DFT results

formula & system & method & remark & d(O_ads–Ti_surf), shortest [Å] & elevation of the precursor's Mo above the highest non-hydrogen atom of the undisturbed layer [Å] & Q$_{Bader}$(adsorbate) [e] \\
\hline
TiN (100), bare & Mo(CO)6 adsorbed on a full inhibitor layer of benzaldehyde (bound by benzaldehyde → benzaldehyde*; 2.2 per nm²), 1.78 nm² surface unit cell & r²SCAN+rVV10 & its electronic state is in doubt & 2.36 & 1.7 & -0.11 \\